DFT results

C<sub>4</sub>H<sub>6</sub>DyFO<sub>6</sub> (space group C2/m), (001) slab, terminated by 2 H over O and 2 O by r2SCAN+rVV10 => surface energy per unit area 0.3 J m-2
Hf<sub>3</sub>TaC<sub>4</sub> (space group R-3m), (01-18) slab, terminated by Hf<sub>3</sub>TaC<sub>4</sub> over Hf<sub>3</sub>TaC<sub>4</sub> by r²SCAN => surface energy per unit area 1.8 J m-2
chalcostibite CuSbS<sub>2</sub>, (001) slab, terminated by CuS over S by r2SCAN+rVV10 => surface energy per unit area 0.4 J m-2
YP<sub>3</sub>O<sub>9</sub> (space group P2<sub>1</sub>/m), (10-1) slab, terminated by 2 O over 2 O (out of P<sub>2</sub>O<sub>2</sub>), O, 2 P (out of P<sub>2</sub>O<sub>2</sub>), PO, 2 O and 2 O by r²SCAN => surface energy per unit area 1.0 J m-2
DyCoC (space group P4<sub>2</sub>/mmc), (101) slab, terminated by half a layer of Co over Dy by r²SCAN => surface energy per unit area 1.9 J m-2
Rh<sub>3</sub>Se<sub>8</sub> (space group R-3), (02-21) slab, terminated by 3 Se over Se by r²SCAN => surface energy per unit area 0.7 J m-2
Pd<sub>3</sub>Be (space group Cmcm), (001) slab, terminated by Pd over PdBe by r²SCAN => surface energy per unit area 1.7 J m-2
Rh5B4 (space group P63/mmc), (10-10) surface, ending in half a plane of Rh over Rh3B4 by r²SCAN => surface energy per unit area 2.6 J m-2
Sr4As2O (space group I4/mmm), (001) surface, ending in Sr over As by r2SCAN+rVV10 => surface energy per unit area 0.7 J m-2
Ba<sub>3</sub>CaPdO<sub>6</sub> (space group R-3c), (11-20) slab, terminated by 2 Ba over 2 O by r²SCAN => surface energy per unit area 0.8 J m-2
SrCu<sub>2</sub>Ga<sub>5</sub> (space group Immm), (011) slab, terminated by half a layer of Sr over Ga by r²SCAN => surface energy per unit area 1.0 J m-2
NiPtSb<sub>4</sub> (space group P2/m), (100) slab, terminated by half a layer of Pt over Sb by r²SCAN => surface energy per unit area 0.8 J m-2
full-Heusler Ru<sub>2</sub>TiSn, (110) slab, terminated by Ru<sub>2</sub>TiSn over Ru<sub>2</sub>TiSn by r²SCAN => surface energy per unit area 2.2 J m-2
Y<sub>5</sub>GaS<sub>9</sub> (space group P-1), (11-1) slab, terminated by Y<sub>5</sub>S<sub>9</sub> over 2 Ga by r2SCAN+rVV10 => surface energy per unit area 0.6 J m-2
6H-perovskite Ba<sub>3</sub>MgRu<sub>2</sub>O<sub>9</sub>, (10-10) slab, terminated by half a layer of Ba<sub>2</sub>Mg<sub>2</sub> over O by r²SCAN => surface energy per unit area 1.1 J m-2
Li<sub>2</sub>CeP<sub>2</sub> (space group P-3m1), (0001) slab, terminated by Li over P by r²SCAN => surface energy per unit area 0.4 J m-2